Calculated properties

compound  system  functional  remark  adsorption energy for molecular (undissociated) adsorption, negative if favourable [eV]
methylated amorphous SiO2 (a model of SiOCH), with 2.8 Si-CH3 and 1.4 OH per nm²  dicarbonyl(cyclopentadienyl)(ethyl)ruthenium adsorbed on a full inhibitor layer of bis(dimethylamino)dimethylsilane (bound by SiMe2(NMe2)2 + H* → SiC4H12N* + C2H7N; 0.7 per nm²), 1.45 nm² cell  ωB97M-V//r2SCAN+rVV10  not checked against measurements; one patch of a glass that a learned potential made; the slab may have a lower form  -0.75